With r2SCAN ΔSCF on r2SCAN+rVV10 geometries, we obtain for an N atom (bonded to H and 2 Si, and to Hf of the surface) of intact adsorbed SiMe3(NHSiMe3) on amorphous HfO2 with 6.7 F per nm² (coverage 0.84 per nm²) (remark: not checked against measurements; one small patch, and a learned potential made the glass; the surface is metastable, as it has a lower form) a N 1s core-level shift relative to N bonded to H and 2 Si in gas-phase SiMe3(NHSiMe3) of 0.92 eV, an initial-state part of the N 1s shift (relative to N bonded to H and 2 Si in gaseous SiMe3(NHSiMe3)) of 2.14 eV and a final-state (screening) part of the N 1s shift (relative to N bonded to H and 2 Si in gaseous SiMe3(NHSiMe3)) of -1.22 eV.
With HSE06//r2SCAN+rVV10, we obtain for the reaction HCl(g) → Cl(surface) + 1/2 H2(g) on initially bare GaAs(110), after adsorbing 3.0 Cl per nm² (1.35 nm² cell) (remark: r2SCAN+rVV10 missed its lab check on metals; a rebuilt layer, which a real surface needn't reach) an average ΔE of reaction over the coverage range from zero to the present coverage of -0.82 eV.